According to the Bethe-Salpeter equation (on r2SCAN's bands), Ge2Si2O7 in C2/c, monoclinic (gap: HSE06) has a S1 exciton binding energy (BSE) of 1.056 eV, an E(first bright exciton) − E(S1) of 0.000 meV, an offset above S1 of the lowest singlet exciton that is not optically dark of 0.000 meV, a first bright exciton's total oscillator strength of 3.70 per nm³, an oscillator strength of the first bright exciton along its strongest polarization direction of 11.1 per nm³ and a singlet–triplet energy gap ΔEST of 1192.7 meV.